Task: estimate the r²SCAN result for a neutral Fe vacancy in Fe2ZnAl [I4/mmm] (36-atom cell).
Answer: mean outward shift of the defect site's first shell of neighbours -0.011 Å and largest shift of a host atom 0.052 Å

Task: estimate the r²SCAN result for a neutral As vacancy (site 4 of 5) in Al2B4PAs5 [Cm] (36-atom cell) (remark: doubtful: the result may have an error that comes from the set-up or the analysis).
Answer: mean outward shift of the defect site's first shell of neighbours 0.259 Å

Q: What does r²SCAN give for a neutral Tl antisite on the Cs site in Cs2TlMnCl6 [Fm-3m] (40-atom cell)?
A: The mean outward shift of the defect site's first shell of neighbours is -0.052 Å and the largest shift of a host atom is 0.054 Å.

Q: What does r²SCAN give for a neutral C vacancy in RbAg3CdC6N6 [P312] (34-atom cell)?
A: The mean outward shift of the defect site's first shell of neighbours is -0.518 Å and the largest shift of a host atom is 0.657 Å.

Task: estimate the r²SCAN result for a neutral Zr vacancy (site 1 of 2) in Zr3Pd12In [P4/mmm] (32-atom cell).
Answer: mean outward shift of the defect site's first shell of neighbours -0.026 Å and largest shift of a host atom 0.202 Å

Q: What does r²SCAN give for a neutral Si vacancy (site 2 of 2) in Cu2Si [P-62m] (27-atom cell)?
A: The mean outward shift of the defect site's first shell of neighbours is -0.123 Å and the largest shift of a host atom is 0.656 Å.

Task: estimate the r²SCAN result for a neutral Ir-on-Zr antisite in Zr2IrPt3Si4 [P-4m2] (40-atom cell).
Answer: mean outward shift of the defect site's first shell of neighbours -0.041 Å and largest shift of a host atom 0.154 Å

Q: What does r²SCAN give for a neutral O vacancy (site 3 of 4) in MgZn2O3 [P-3m1] (48-atom cell)?
A: The mean outward shift of the defect site's first shell of neighbours is -0.069 Å and the largest shift of a host atom is 0.072 Å.

Q: What does r²SCAN give for a neutral F vacancy (site 1 of 2) in lithium hexafluorostannate [P4_2/mnm] (36-atom cell)?
A: The mean outward shift of the defect site's first shell of neighbours is 0.137 Å and the largest shift of a host atom is 0.331 Å.

Task: estimate the r²SCAN result for a neutral Ag vacancy (14-fold site) in Sc4ZrAg3 [P4/mmm] (32-atom cell).
Answer: mean outward shift of the defect site's first shell of neighbours -0.044 Å and largest shift of a host atom 0.149 Å

Task: estimate the r²SCAN result for a neutral Ga antisite on the Si site in Ba2Ga3Si [Fmmm] (24-atom cell).
Answer: mean outward shift of the defect site's first shell of neighbours 0.009 Å and largest shift of a host atom 0.029 Å

Task: estimate the r²SCAN result for a neutral Ga vacancy in HfV2Ga4 [I4/mmm] (28-atom cell).
Answer: mean outward shift of the defect site's first shell of neighbours -0.080 Å and largest shift of a host atom 0.196 Å

Task: estimate the r²SCAN result for a neutral Se antisite on the S site (site 1 of 2) in Zn6S5Se [P31m] (36-atom cell).
Answer: mean outward shift of the defect site's first shell of neighbours 0.085 Å and largest shift of a host atom 0.088 Å

Task: estimate the r²SCAN result for a neutral Zr-on-Pt antisite (next to 4 Al and 8 Pt) in ZrPt6Al [P4/mmm] (32-atom cell).
Answer: mean outward shift of the defect site's first shell of neighbours 0.051 Å and largest shift of a host atom 0.184 Å

Task: estimate the r²SCAN result for a neutral Ba vacancy in Ba2SrAu6 [P-31m] (27-atom cell).
Answer: mean outward shift of the defect site's first shell of neighbours 0.003 Å and largest shift of a host atom 0.081 Å

Q: What does r²SCAN give for a neutral Tl vacancy in Li2TlI3 [P-4m2] (48-atom cell)?
A: The mean outward shift of the defect site's first shell of neighbours is 0.064 Å and the largest shift of a host atom is 0.228 Å.